We ran DFT-PBEsol on cobalt in Fm-3m (pure shear stress on the (111) plane in the [1-10] direction) (remark: not checked against measurements) and found that its critical engineering shear strain at the stress peak is 14 %.

When HfO2 in Pca21 (polar orthorhombic structure, axes b < c < a, in shear on (110) along [001], other stresses relaxed) is calculated with DFT-r2SCAN (remark: not checked against measurements; the functionals may not fail in the same way), the critical engineering shear strain at the stress peak is 8.8 %.